Crystal  System  Functional  Length of the shortest adsorbate-to-surface F-Ru bond [Å]
HF on unpassivated RuO2(110)  coverage 0.85 per nm², reacted: split into F (on Ru) and H (on O), 1 F-H bond opened  rev-vdW-DF2  1.95